DFT results

1. InAl2P3 in P3m1, #156: MACE-MPA-0 (machine-learned potential) formation energy -0.47 eV/atom
2. CdSnO2 in P-6m2, #187: rVV10 formation energy -1.15 eV/atom
3. Ni2AuSb in Fm-3m, #225: BLYP formation energy 0.08 eV/atom
4. Ca2BiTaO6 in Pmm2, #25: MACE-MPA-0 (machine-learned potential) (remark: doubtful: it includes the strain energy of another functional's geometry) formation energy -2.55 eV/atom
5. Ru3Pd2Ge2Si3 in Cmmm: DFT-r2SCAN formation energy -0.27 eV/atom
6. HfTiN2 in P-6m2: SevenNet-l3i5 (machine-learned potential) formation energy -1.69 eV/atom
7. Na2CsS3 in Amm2, #38: SCAN (remark: doubtful: it includes the strain energy of another functional's geometry) formation energy -0.98 eV/atom
8. Ge2ZrNbO6 in Amm2: MACE-MPA-0 (machine-learned potential) formation energy -2.24 eV/atom